DFT results

At the HSE06 level, monoclinic MoWCoNi2Si4 (C2) (C2 site ordering, fraction of unlike pairs = 0%) shows a theoretical band-gap energy of 0.0 eV.
According to AM05, tetragonal Ba2TiNbO6 (P4/mmm) ([100], [001] shear strain component = +3.38%) has a N(E) within ~0.2 eV of EF of 0.202 states/eV per atom, a strain energy Es of 4.925 meV/atom and a stress in shear of 3.568 GPa.
At the r2SCAN+D3(BJ) level, triclinic C9H5N (P-1) (pressure: 1 GPa) shows a longest C–X distance (X = first-shell neighbor) of 1.408 Å and a volumetric strain of -7.649 %.
According to MACE-MPA-0 (machine-learned potential), rhombohedral Ca2NbBiO6 (R3) has a G_Hill of 39.52 GPa, a polycrystalline Young's modulus (Hill) of 103.6 GPa, a C11 of 181.1 GPa, a C12 of 85.03 GPa, a C13 of 58.68 GPa and a C33 of 101.4 GPa.
At the PBEsol level, KTaO2 (R3m) shows a hole effective mass mh* harmonically averaged over directions of 0.500 mₑ, a G_Hill of 95.48 GPa, a polycrystalline Young's modulus (Hill) of 238.1 GPa, a C11 of 349.5 GPa and a C12 of 100.5 GPa.
At the TM level, hexagonal HfPdP (P-62m) shows a formation energy of -1.1 eV per atom.
At the GLLB-SC level, rhombohedral Cs3Rb2CuBiSb (R3m) (pressure: 2 GPa) shows an effective mass of electrons of 0.23 mₑ.
At the HSE06 level, TiAu4 (I4/m) (+1% biaxial strain in the (001) plane) (remark: doubtful: the average over energy may be far from the value at the Fermi level itself, and can even change the other way) shows a N(E) within ~0.2 eV of EF of 0.292 states/eV per atom.